Computed values

N_{C} in MgScZr2C (space group P4/mmm) (1/6 substitution) was studied in BEEF-vdW (remark: doubtful: it includes the strain energy of another functional's geometry), where its substitutional energy equals -2.0 eV.
Within r2SCAN+rVV10, V_{Y}^0 (6-fold site) in Y7CoI12 (space group R-3) (40-atom supercell) is found to have a M_tot per cell of 3 μB and a largest atomic spin magnetic moment of 0.616 μB.